Simulation summary

Within r²SCAN+U, the (11-20) surface of BaMnF6 [R-3m] is found to have a surface energy of 0.30 J/m2.